Calculated properties

Within ωB97X-D3(BJ), gaseous RhO(OH)2⁻ (singlet, anion of: dihydroxooxorhodium) (remark: a ground state's spin is unsure) is found to have a shortest Rh-O distance (center to ligand) of 1.702 Å, a longest Rh-O distance (center to ligand) of 1.929 Å, a smallest O-Rh-O angle of 118 degrees and a largest O-Rh-O angle of 123 degrees. the removal of SiCl3 from gaseous Co(SiCl3)(CO)4 to leave Co(CO)4 was studied in r²SCAN-D4//ωB97X-D3(BJ) (remark: not checked against measurements; the double hybrid and the other functionals disagree), where its bond dissociation energy at 0 K equals 2.59 eV. Within r²SCAN-D4//ωB97X-D3(BJ), the gas-phase oxidative addition IrH(CO)3 + HCl → IrH2Cl(CO)3 (remark: the same calculation in ωB97M-V missed its lab check on activation energies) is found to have an activation enthalpy at 298 K (from separated reactants, singlet path) of 21.9 kJ/mol. Within transition-state theory on optB88-vdW//r²SCAN+rVV10, the reaction Cl* + MoOCl4 → MoOCl5* (bound by one of its O in the place of that Cl) on surface-chlorinated (-111)-oriented monoclinic HfO2 carrying 2.3 terminally bound and 6.9 bridge-bonded Cl per nm² (lateral cell area 1.31 nm², under 10 Pa of gas) (remark: r2SCAN+rVV10 missed its lab check on sticking probabilities; includes the strain of a crowded layer) is found to have a Arrhenius activation energy of the reaction from the adsorbed state (250 °C) of 0.89 eV, a log10 of the rate constant of the reaction from the adsorbed state in s⁻¹ (250 °C) of 2.9, a log10 of the reverse rate constant in s⁻¹ (250 °C) of 8.2 and a log10 of the forward rate per site in s⁻¹, ignoring the reverse reaction (250 °C) of -4.1. Vanadium replacing Zn in wurtzite ZnO (charge +2, spin 1/2, about Cs symmetry, nucleus: Zn with 4 O at 1.93 to 2.09 Å, 3.31 Å from the atom with the most spin, mean of 2 alike) was studied in DD-PBE0 on HSE06 geometries (remark: the isotropic part lacks core polarization), where its isotropic ⁶⁷Zn hyperfine coupling a equals 4.75 MHz and its axial ⁶⁷Zn hyperfine coupling b (A∥ = a + 2b) equals 0.36 MHz. loss of NH2 from gas-phase SnCl(NH2)3⁺ to form SnCl(NH2)2⁺ was studied in ωB97M-V//ωB97X-D3(BJ) (remark: not checked against measurements), where its dissociation energy at 0 K equals 1.50 eV. Within RPBE on rescaled rev-vdW-DF2 geometries, atomic B on the stepped Mo(321) surface (B areal density 1.8 nm⁻², minimum-energy site) (remark: the same calculation in rev-vdW-DF2 missed its lab check on pure metals) is found to have an adsorption energy (B taken from gaseous BH3 minus 3/2 H2, negative if exothermic) of -1.01 eV. the aqueous cleavage of the Si-C bond of Si(OH)3-CH2SiH3 (a cluster model of SiC or SiCO) by HF (4 further explicit waters, etchant at 1 mol/L, an alternative to the lowest path found, associative path) was studied in ωB97M-V/SMD//B3LYP-D4 (remark: this method missed its lab check), where its Gibbs energy barrier at 25 °C (largest rise from the reactants or any minimum reached first) equals 166.7 kJ/mol.